First-principles data

compound & symmetry & system & method & result \\
\hline
FeNbO4 (iron(III) niobate) & C2/m, No. 12 & (010) surface plane, terminated by FeNbO4 over FeNbO4, from the bulk band edges & r2SCAN+U & conduction band minimum below the vacuum level 4.3 eV \\
MgHfCl6 & P-31c, No. 163 & - & HSE06 hybrid DFT & computed bandgap in the monolayer limit 5.64 eV \\
BaSb2F12 (barium hexafluoroantimonate) & P-1, No. 2 & point defect V_Ba[0], Ba-rich & r2SCAN+rVV10 & formation enthalpy 16.4 eV \\
MgHf2O5 & Cmcm & (001) surface, ending in half a plane of MgO over O, from the bulk band edges & HSE06 hybrid DFT & conduction band minimum below the vacuum level 0.6 eV \\
Co3InN & Pm-3m & (110) surface, ending in half a plane of Co over CoInN & r2SCAN meta-GGA & surface formation energy 1.6 J/m2 \\
CuInGeSe4 & I-4 & N on Se's site & r2SCAN+rVV10 with HSE06 band edges & acceptor ionization energy (0/-1) 0.69 eV; trap depth Ec − Et (0/-1) 1.05 eV \\
SrTiO3 & I4/mcm & Hf migration by the interstitial mechanism, tetragonal, charge +4 & HSE06 hybrid DFT & E_mig for 3D diffusion 3.12 eV \\
Sr6In2N (110) & Fm-3m, No. 225 & terminated by 2 Sr over Sr2In2N & r2SCAN meta-GGA & surface relaxation Δz of the outer Sr atoms (relative to the slab center, outward positive) -0.08 angstrom \\